Calculated properties

hybrid DFT (HSE06) run on BaRh2B2 (space group I4/mmm), r2SCAN structure finished: mean Fermi velocity vF = 6.45 ×10⁵ m/s
detailed balance with unit sticking on r2SCAN+rVV10//rev-vdW-DF2 run on Al(CH3)Cl2 on Al/Ni-terminated NiAl(110) (remark: the same calculation in rev-vdW-DF2 missed its lab check on binding energies) finished: log10(kd/s⁻¹) for desorption at 200 °C = -0.1, log10(kd/s⁻¹) for desorption at 300 °C = 2.9, log10(kd/s⁻¹) for desorption at 400 °C = 4.9
r2SCAN+rVV10 on rescaled rev-vdW-DF2 geometries run on single substitutional N impurity in the surface plane of Cu(110), nitrogen relaxes away from the ideal site (remark: the same calculation in rev-vdW-DF2 missed its lab check on pure metals) finished: N-on-Cu defect formation energy E_f (chemical potentials: gas-phase NH3 − 3/2 H2 for N, elemental solid for Cu) = 2.41 eV, E_segr from a like site at 3.7 Å depth to this site (negative if exothermic) = -1.31 eV
HSE06 on r2SCAN geometries run on InGaZnO4 (amorphous, quench rate = 270 K/ps), O atom (bonded to 2 In and 2 Zn; 3.44 Å from the defect) at an O vacancy (charge 0; the missing O was bonded to 1 In, 1 Ga and 2 Zn; nearest metals Zn at 1.7 Å, Zn at 1.7 Å, Ga at 1.7 Å, In at 2.4 Å and In at 3.4 Å) (remark: such values missed their lab check; a learned potential made the glass; includes a lasting rearrangement of the glass) finished: nuclear quadrupole coupling constant C_Q of ¹⁷O = 2.30 MHz
DFT (r2SCAN) run on amorphous In-Ga-Zn oxide (In:Ga:Zn = 4:2:3), O atom (bonded to 1 Ga and 2 Zn; 3.83 Å from the defect) at interstitial H (charge +1; as a hydroxyl; nearest metals In at 2.6 Å, In at 2.7 Å, Zn at 2.9 Å, In at 3.2 Å and In at 3.3 Å) (remark: not checked against measurements; a learned potential made the glass; without the cell's charged background, about 0.2 eV higher per unit of positive charge; with the core hole its sign may differ) finished: O 1s XPS binding energy shift (initial-state approximation) referenced to the mean of all O sites in the defect-free film = -0.21 eV, initial-state oxygen 1s core-electron binding energy minus that of the same atom without the defect = 0.30 eV
r2SCAN+rVV10//rev-vdW-DF2 run on CH3CHCHCH2(a) → CH2CHCHCH2(a) + H(a) on the Ru(10-11) facet (remark: not checked against measurements) finished: ΔE of reaction with adsorbates at infinite separation = -0.57 eV
transition-state theory on optB88-vdW//r2SCAN+rVV10 (no better than guessing on published processes) run on clean copper (111) versus OH-terminated amorphous Ta2O5 (4.7 OH/nm²), initial uptake of HfCl4 after the inhibitor trimethoxy(propyl)silane (100 Pa; a full layer wherever it stays), gas-phase precursor at a pressure of 10 Pa (remark: r2SCAN+rVV10 missed its lab check on sticking probabilities; first steps on ideal surfaces, not a film's selectivity; one patch of a glass that a learned potential made; the limits are for a further step that takes 1 s or no time; the slab has a lower form; this approach missed its lab check on selectivity; uptake on Ta2O5 may be too high) finished: lower bound on log10 of the ratio of uptake rates, Cu(111) to Ta2O5, at 150 °C = -8.1, lower bound on log10 of the ratio of uptake rates, Cu(111) to Ta2O5, at 250 °C = -9.6, upper bound of log_10(r_Cu(111)/r_Ta2O5), r = uptake rate, at 150 °C = 0.0, upper bound of log_10(r_Cu(111)/r_Ta2O5), r = uptake rate, at 250 °C = 0.0
hybrid DFT (HSE06) run on interstitial H in amorphous In-Ga oxide (In:Ga = 1:2), mean over 7 sites with 1 In + 1 Ga around the site (remark: a learned potential made the glass; probably too shallow; leaves out levels buried in the valence band) finished: position of the filled H Kohn–Sham state relative to the CBM at charge -1 = -2.36 eV